{"compound": "H_i close to the Si(001)–HfSiO₄ boundary", "system": "0.2 Å into the amorphous HfSiO4 from interface 2, the lower (001) face of Si against HfSiO4, bonded to 2 Si at charge +1, bonded to 1 Si at charge -1", "method": "TASK", "remark": "one site in one model; shallow levels aren't counted", "ground-state charge state in the p-type limit (E_F at the Si VBM) [e]": 1, "equilibrium defect charge for the Fermi level at E_C of Si [e]": -1}
{"compound": "hydrogen–oxygen-vacancy complex in the vicinity of the Si(001)–SiO₂ interface", "system": "5.3 Å into the amorphous SiO2 from interface 1", "method": "HISS", "remark": "one site in one model; shallow levels aren't counted", "ground-state charge state in the p-type limit (E_F at the Si VBM) [e]": 1, "equilibrium defect charge for the Fermi level at E_C of Si [e]": 0.00}